First-principles data

## KRhSe2(11-20) surface (P-3m1, trigonal), 9.6 Å thick film
PBEsol results
E_surf: 0.7 J m⁻²

## tantalum(II) oxide(110) surface (Pm-3m, cubic), 12.8 Å thick film
r2SCAN results
E_surf: 2.9 J m⁻²

## B2 GdCu(110) surface, 12.2 Å thick film
PET-OMat-S (machine-learned potential) results
E_surf: 0.7 J m⁻²

## Ag2Cu7(100) surface (C2/m, monoclinic), 5.2 Å thick film
MACE-MPA-0 (machine-learned potential) results
E_surf: 1.1 J m⁻²

## NpAsTe(100) surface (P4/nmm, tetragonal), 8.1 Å thick film
PET-OMat-S (machine-learned potential) results
E_surf: 0.8 J m⁻²

## Pd2AgSb(110) surface (Fm-3m, cubic), 4.6 Å thick film
mBEEF results
remark: doubtful: it includes the strain energy of another functional's geometry
E_surf: 0.6 J m⁻²

## FePdNi(100) surface (I4mm, tetragonal), 3.9 Å thick film
r2SCAN results
remark: doubtful: it includes the strain energy of another functional's geometry
E_surf: 2.1 J m⁻²

## Mg4Sc3Ag (P4/mmm), (110) surface, 9.8 Å film
LDA results
remark: doubtful: it includes the strain energy of another functional's geometry
E_surf: 1.2 J m⁻²

## Hf3NbCN2(100) surface (I4mm, tetragonal), 11.2 Å thick film
BEEF-vdW results
remark: doubtful: it includes the strain energy of another functional's geometry
E_surf: 1.7 J m⁻²

## Ta6Mo(10-11) surface (R-3, rhombohedral), 8.2 Å thick film
PBEsol results
E_surf: 3.0 J m⁻²

## YTlSSe(11-20) surface (P63mc, hexagonal), 8.0 Å thick film
HSE06 results
E_surf: 0.5 J m⁻²

## Ag6InAl(11-20) surface (R-3, rhombohedral), 7.6 Å thick film
LDA results
remark: doubtful: it includes the strain energy of another functional's geometry
E_surf: 1.1 J m⁻²

## ScPdP (Pnma), (010) surface, 7.6 Å film
r2SCAN results
E_surf: 1.8 J m⁻²

## NiNbO4(001) surface (C2/m, monoclinic), 12.2 Å thick film
PBEsol results
remark: doubtful
E_surf: 0.8 J m⁻²

## Li4CuNCl2(100) surface (Immm, orthorhombic), 7.2 Å thick film
MACE-MPA-0+D3(BJ) (machine-learned potential) results
E_surf: 1.0 J m⁻²

## PdCuIn4(100) surface (I422, tetragonal), 6.6 Å thick film
r2SCAN results
E_surf: 0.7 J m⁻²